DFT results

Crystal & Case & Functional & Remark & Cartesian force constant between the bond's two atoms (along the bond) [eV/Å²] & Share of the named motion in the band [%] \\
\hline
OH-covered β-Ga2O3(010) with 5.8 terminal OH nm⁻² and 5.8 bridging OH nm⁻² & band of the Ga-O stretch of OH bonded to Ga (mixed with the antisymmetric Ga-O stretch of OH bonded to two Ga; the 3rd highest in wavenumber of 3 such; 2 modes per cell), 1.4 nm² cell & r²SCAN+rVV10 & noisy force constants & 10.4 & 75 \\
AlN(10-10), with one NH2 on each top Al and one H on each top N & band of the antisymmetric N-C stretch of CH3 bonded to N (mixed with the rock of CH3 bonded to N; the lower in wavenumber of 2 such; one mode per cell) at the reacting site after the step N-H* + Hf(NMe2)4 → N-Hf(NMe2)3* + HNMe2, 0.9 nm² cell & r²SCAN+rVV10 & noisy force constants; the product may have lower forms & 19.3 & 52 \\